Simulation summary

Crystal, Space group, Case, Method, Remark, Isotropic ⁴⁵Sc hyperfine coupling a [MHz], Axial ⁴⁵Sc hyperfine coupling b (A∥ = a + 2b) [MHz]
ferroelectric orthorhombic HfO₂, -, "Sc_Hf-Ta_Hf complex, charge -1, spin 1/2, about C1 symmetry, nucleus: Sc with 7 O at 2.12 to 2.34 Å, part of the defect, 3.67 Å from the atom with the most spin", hybrid DFT (HSE06), transition-metal guests' couplings missed their lab check; the electron may be partly the host's own, 0.39, 0.41
wurtzite AlN, -, "Sc_Al-V_Al complex, charge -1, spin 1, about Cs symmetry, nucleus: Sc with 5 N at 1.96 to 2.73 Å, part of the defect, 4.32 Å from the atom with the most spin", r2SCAN on HSE06 geometries, transition-metal guests' couplings missed their lab check, -1.92, 0.99
4H-CSi, P6₃mc, "B_C-Sc_Si complex, 4H polytype, charge -1, spin 1/2, on the hexagonal site of C and the quasi-cubic site of Si, about Cs symmetry, nucleus: Sc with 3 C at 2.11 to 2.15 Å and 1 B at 2.15 Å, part of the defect, 2.15 Å from the atom with the most spin", r2SCAN on HSE06 geometries, "transition-metal guests' couplings missed their lab check; the orbital term is left out, and may be large", 265, 33.0